First-principles data

According to optB88-vdW//rev-vdW-DF2, the reaction HCOOH* + Cl* → HCOO* + HCl* on Mo(321) precovered with 7.2 Cl per nm² (1.11 nm² cell) (remark: the same calculation in rev-vdW-DF2 missed its lab check on clean surfaces' barriers; the barrier may be too high, as the path starts above the reactants' lowest state; the layer rearranges into a higher form than its reference, and a lower one may exist; it binds differently on the clean surface) has a transition-state energy relative to that on the clean surface, both referenced to the gas phase of 1.81 eV. According to HSE, Br on P's site in Ga3AlP4 (P-43m) (an ordered alloy) (remark: a less sure level; may be too deep) has a (2+/+) level relative to the valence band maximum of 1.68 eV, a (2+/+) level's depth below the conduction band minimum of 0.60 eV, a (+/0) level relative to the valence band maximum of 1.92 eV and a donor ionization energy (+/0) of 0.37 eV. At the LAK on r2SCAN+rVV10 geometries level, 2H-MoS2 (P63/mmc) with C on 2.08% of the S sites (7.7×10²⁰ cm⁻³) (bulk layered crystal, periodic array of neutral dopants, at the undoped r2SCAN+rVV10 lattice, no spin-orbit coupling) (remark: not checked against measurements) shows a computed bandgap of the undoped material of 1.080 eV and a computed bandgap from the top of the filled bands to the bottom of the empty bands in the doped cell, on the sampled k-mesh of 0.637 eV. At the LAK on r2SCAN geometries level, an In atom (bonded to 6 O; 2.49 Å from the defect) at interstitial H (charge +1; as a hydroxyl; nearest metals In at 2.5 Å, In at 2.6 Å, Zn at 2.6 Å, In at 2.7 Å and Zn at 2.7 Å) in amorphous phase of In-Ga-Zn-O with 5:1:3 cation stoichiometry (remark: such values missed their lab check, which had only other elements; a learned potential made the glass) shows a QCC C_Q for In-115 of 203 MHz.